Calculated properties

rubidium hafnium chloride (space group R-3, No. 148), (0001) slab, 11.6 Å film by N12-SX → computed band gap 5.69 eV
B2NP (space group Pmn21, No. 31), (100) slab, 10.0 Å film by HISS → computed band gap 2.45 eV
Ni4GdAs2 (space group P42/mnm, No. 136), (001) slab, 9.3 Å film by DFT-PBEsol → computed band gap 0.00 eV
LaAsS (space group Pnma, No. 62), (010) slab, 5.9 Å film by DFT-r2SCAN → computed band gap 0.00 eV